DFT results

When a C atom (in C6H14O3V; bonded to H, O and 2 C; one of 2 alike) of the adsorbed product of the step O-H* + VO(OiPr)3 → O-VO(OiPr)2* + iPrOH on (101)-oriented α-cristobalite SiO2 with a single-silanol surface concentration of 4.9 × 10¹⁴ cm⁻² (areal coverage of 0.61 per square nanometer) is calculated with r²SCAN on r²SCAN+rVV10 geometries (remark: the product may have lower forms), the net Bader charge of the carbon atom in the ground state is 0.45 e, the net Bader charge of the core-ionized carbon atom, core-hole charge included is -0.58 e and the Bader electrons gained by the adsorbate upon core-hole creation (overestimates the charge transfer) is 0.12.
When an O atom (bonded to 4 In at 2.10 to 2.26 Å) in amorphous In-Zn oxide (In:Zn = 1:1) (defect-free, quenched sample 4) is calculated with r²SCAN with semicore states (remark: such values missed their lab check; a learned potential made the glass), the ¹⁷O C_Q is 2.55 MHz.
We ran DD-RSH-CAM on a substitutional Cr impurity at the Ge site in cristobalite-like GeSe2 (I-42d, no. 122) (remark: this method missed its lab check) and found that its upper limit of the stable charge-state range is 1 e and its lowest stable charge state is -2 e.
When gaseous ZnEtF (name: ethylfluorozinc) is calculated with PBE0-D3(BJ)//ωB97X-D3(BJ) (remark: not checked against measurements; the ion is at best metastable; a dipole-bound anion wouldn't show in this basis), the adiabatic electron affinity EA_ad is 0.03 eV.
We ran r2SCAN meta-GGA on interstitial H in amorphous In-Ga-Zn oxide (In:Ga:Zn = 10:1:1) (charge +1, as a hydroxyl whose O is bonded to In at 2.14 Å, In at 2.17 Å, with the next O 2.52 Å from H) (remark: a learned potential made the glass; this method's wavenumbers just missed their lab check) and found that its O-H stretching frequency in the harmonic approximation is 3732 1/cm, its R_O-H is 0.966 angstrom and its QB(H) is 0.60 e.
When a rutile cell of 8 TiO2 formula units with 2 Ti replaced with Al and 1 O atom removed (single-domain (101) film held at +1% biaxial strain, 0 K, fixed cell, most favorable configuration found, space group P1, ideal rutile coordinate system) is calculated with DFT (PBEsol) (remark: the same calculation in r2SCAN+rVV10 missed its lab check; undoped rutile TiO2 comes out much too soft), the mean static relative permittivity is 47.2, the out-of-plane ε(0) is 69.5, the εa(0) is 28.2, the static dielectric constant along b is 28.8 and the zero-frequency relative permittivity for E ∥ c is 84.5.
We ran r²SCAN+rVV10 on the reaction Si-Si + H2O → Si-OH + H-Si of one molecule with one Si-Si bond in a-SiO_x with x = 1.5 (simulation cell: Si44O66) (representative site, bond length 2.33 Å, first shell of attacked Si: 3 O + 1 Si, first shell of leaving Si: 1 O + 3 Si at 104°, 108°, 114° to the bond) (remark: the glass is a bond-switching model; other bonds change too; the highest of 2 saddles) and found that its ΔZPE‡ relative to the separated gas molecule and glass host is -0.04 eV.
When the reaction H2O* + I* → HI* + OH* on Co(0001) is calculated with harmonic transition-state theory on RPBE//rev-vdW-DF2, the base-10 logarithm of the per-site forward rate constant in s⁻¹ at 200 °C and unit coverages is -5.5, the base-10 logarithm of the per-site forward rate constant in s⁻¹ at 300 °C and unit coverages is -2.5, the base-10 logarithm of the per-site forward rate constant in s⁻¹ at 400 °C and unit coverages is -0.3 and the log10 of the reverse rate coefficient in s⁻¹ per surface site at 300 °C, for unit coverages of the reacting species is 11.2.
When a free-standing (010) film of 6 cation layers cut from monoclinic (P21/c) Hf0.5Zr0.5O2 (Hf and Zr in alternate planes, with 2 NH3 taken up on each face per 27 Å² cell) is calculated with HSE06 on r²SCAN+rVV10 geometries (remark: not checked against measurements; sensitive to the arrangement of H), the size of the vacuum-level shift from one face to the other is 0.08 eV and the IE shift vs. bare film (from bulk Ev, avg. of both faces) is -3.49 eV.
When the reaction Ta(NH2)F2* → Ta(HF)(NH)F* on N-terminated ε-TaN(10-11) is calculated with harmonic transition-state theory on optB88-vdW//rev-vdW-DF2 (remark: the same calculation in rev-vdW-DF2 missed its lab check on barriers), the log10(kf/s⁻¹) at 200 °C is -7.8, the log10(kf/s⁻¹) at 300 °C is -4.0, the log10(kf/s⁻¹) at 400 °C is -1.4 and the 300 °C reverse rate constant, log10(k/s⁻¹) is 8.5.
We ran LC-ωPBE-D3(BJ)/SMD//B3LYP-D4 on aqueous-phase Ge–Cl scission of Ge(OH)3-Cl by the HF2⁻ ion (3 additional explicit water molecules, 1 M etchant, associative mechanism) (remark: this method missed its lab check) and found that its largest free energy barrier at 25 °C measured from the reactants or any preceding minimum is 26.7 kJ/mol and its log10(k_Eyring/s⁻¹) per bond at 25 °C with 1 mol/L etchant is 8.1.
We ran LAK on r²SCAN geometries on an H on metal at an O vacancy holding one H (charge -1; with two electrons trapped on metals) in amorphous indium-gallium oxide (3:1 In:Ga) (remark: such values missed their lab check, which had only other elements; a learned potential made the glass; most sites may ionize in a larger cell; some sites include a lasting rearrangement of the glass; most sites are probably less stable than at charge +1) and found that its absolute ²H quadrupole coupling constant C_Q, averaged over 9 sites is 0.074 MHz, its unsigned quadrupolar coupling C_Q of the ²H nucleus, lowest value among 9 sites is 0.055 MHz, its ²H C_Q magnitude (max. of 9 sites) is 0.099 MHz and its spread (1 s.d.) in the absolute value of the nuclear quadrupole coupling constant C_Q of ²H among 9 sites is 0.015 MHz.
We ran ωB97M-V//r²SCAN+rVV10 on amorphous HfO2 bearing 6.7 OH per nm², with adsorbed GeCl4 (0.84 intact molecules per nm²) (remark: not checked against measurements; one small patch, and a learned potential made the glass; at best metastable, as a reacted form is lower in r2SCAN+rVV10) and found that its adsorption energy E_ads (negative = exothermic) is -1.32 eV.
When gaseous HNO (name: nitroxyl) is calculated with r²SCAN-D4//ωB97X-D3(BJ) (remark: not checked against measurements), the vertical ionization potential is 10.32 eV, the AIE is 9.97 eV, the adiabatic electron affinity EA_ad is 0.59 eV and the vertical detachment energy of the anion is 1.00 eV.
We ran r²SCAN ΔSCF on r²SCAN+rVV10 geometries on a surface N atom (bonded to 3 Si, and to C of the adsorbate; 1.4 Å below the adsorbate-free surface's top heavy atom) beside intact adsorbed MeCHO on amorphous Si3N4 with 4.3 NH2 and 4.3 NH per nm² (coverage 0.86 per nm²) (remark: its lab check passed, but had no case like this; one small patch, and a learned potential made the glass; the surface is metastable, as it has a lower form; at best metastable, as a reacted form is lower) and found that its N 1s BE (vs. E_vac of the adsorbate-free surface, one-point calibration to experiment) is 402.62 eV, its N 1s core-level shift with respect to the substrate line is 1.60 eV, its N 1s BE shift from the substrate line (initial-state part only) is 1.75 eV and its final-state (screening) contribution to the N 1s binding energy shift from the substrate line is -0.15 eV.
When the etch step (*Si)2(*SiBr)SiBr + H(g) → Si-H-Si, with the radical bridging the two atoms whose bond has parted (H• breaking the Si-Si back bond) on dimer-reconstructed Si(100)-(2×1) surface with each dimer atom capped by one Br (1.18 nm² surface cell) is calculated with HSE06-D3(BJ)//r²SCAN+rVV10 with a ωB97M-V cluster correction (remark: r2SCAN+rVV10 missed its lab check on barriers; semilocal DFT tends to lower or remove radicals' barriers; the saddle covers only a later part of the step), the forward activation energy, relative to the initial state (IS) is 0.16 eV and the relative energy of the transition state, with the separated reactants as zero is -0.33 eV.
When an isolated system of one neutral silicon atom and one neutral tellurium atom (lowest-energy state found, zero impact parameter, as a function of c.m. collision energy) is calculated with scalar-relativistic LDA (remark: not checked against measurements), the apsis of the collision at 1 eV is 1.715 angstrom, the apsis of the collision at 3 eV is 1.664 angstrom, the apsis of the collision at 10 eV is 1.537 angstrom, the apsis of the collision at 30 eV is 1.335 angstrom, the apsis of the collision at 100 eV is 1.044 angstrom and the apsis of the collision at 300 eV is 0.797 angstrom.
When a Si dangling bond (backed by three Si, a model of the Pb1 centre) (charge 0; spin moment 1 μB; 1.1 Å into the Si from the interface; nearest its centre are Si at 0.0 Å, Si at 2.3 Å and Si at 2.3 Å) in a stack of Si4O5N2 on Si(001) is calculated with PBEsol on HSE06 geometries (remark: atoms' shifts narrowly missed their lab check; one small model of the interface), the initial-state shift in the 2p binding energy of one silicon atom caused by the defect centered 4.0 Å away is 0.00 eV and the initial-state shift in the 1s binding energy of one oxygen atom caused by the defect centered 4.0 Å away is 0.00 eV.
We ran PBEsol (partly with r²SCAN force constants) + T-matrix and Boltzmann transport on a substitutional N impurity at the O site in GaInO4Zn (R3m, no. 160) (direction-averaged, neutral defects on Ga3Zn1-coordinated oxygen sites of the ordered structure, 1 unpaired spin each) (remark: the same calculation in r2SCAN missed its lab check; leaves out scattering by the defect's spin or reorientation; the real, disordered material conducts heat much less well) and found that its phonon thermal conductivity at room temperature and a defect density of 1 × 10¹⁷ cm⁻³ is 23.2 W/(m·K), its lattice thermal conductivity (LTC) with 1 × 10^18 defects/cm^3 at room temperature is 23.2 W/(m·K), its κL at room temperature with 1 × 10¹⁹ defects/cm³ is 23.1 W/(m·K), its phonon thermal conductivity at room temperature and a defect density of 1 × 10²⁰ cm⁻³ is 22.4 W/(m·K) and its κ_lat(300 K) at a defect concentration of 1×10²¹ cm⁻³ is 18.5 W/(m·K).
When thermal ALD of NiSi on Ni/Si-terminated NiSi(111) using NiCl2, SiHCl3 and H2 in sequence (doses: 10 Pa for 2 s then 100 Pa for 10 s then 100 Pa for 10 s, with 5 s purges) is calculated with a mean-field microkinetic model on r²SCAN+rVV10//rev-vdW-DF2 (worse than guessing on published processes) (remark: this model missed its lab check; growth from the precursor alone may be false; self-limited growth, off the film's composition), the net Ni loading per cycle at T = 100 °C is 2.8 atoms/nm² and the net Si loading per cycle at T = 100 °C is 0.016 atoms/nm².
When SiHF3 adsorbed on Ir(111) is calculated with RPBE//rev-vdW-DF2 (remark: the same calculation in rev-vdW-DF2 missed its lab check), the E_ads (negative if bound) is 0.15 eV and the formation energy relative to HF(g), SiH4(g) and H2(g) is -3.37 eV.
When the band of the bend of SiH bonded to two Ge and Si (2 modes per cell) at the reacting site after the step SiH2Cl2(g) → SiHCl2* + H* (at the two atoms of one dimer (bare Si and bare Si)) on clean Si0.25Ge0.75(001)-2×1 (2.5 nm² cell) is calculated with rev-vdW-DF2 (remark: the product may have lower forms), the intensity-weighted centroid of the harmonic frequencies is 578 1/cm.
We ran transition-state theory on ωB97M-V//r²SCAN+rVV10 on the reaction O-H* + Hf(MeCp)2Me2 → O-Hf(MeCp)2Me* + CH4 (Hf(MeCp)2Me2 = dimethylbis(methylcyclopentadienyl)hafnium) on amorphous Ta2O5 with 4.7 OH per nm² (1.27 nm² cell, gas at 10 Pa) (remark: r2SCAN+rVV10 missed its lab check on sticking probabilities; one patch of a glass that a learned potential made; the saddle covers only part of the step; the slab has a lower form) and found that its lg(r_net / s⁻¹) per site, competing pathways excluded, T = 150 °C is 4.1, its lg(r_net / s⁻¹) per site, competing pathways excluded, T = 250 °C is 4.1, its lg(r_net / s⁻¹) per site, competing pathways excluded, T = 350 °C is 4.0 and its lg(r_net / s⁻¹) per site, competing pathways excluded, T = 450 °C is 3.9.
When the gas-phase ion-pair formation e⁻ + AcOEt → OAc⁻ + C2H5⁺ + e⁻ (parent molecule: ethyl acetate) is calculated with ωB97M-V//ωB97X-D3(BJ) (remark: not checked against measurements), the 0 K thermochemical threshold energy is 8.59 eV.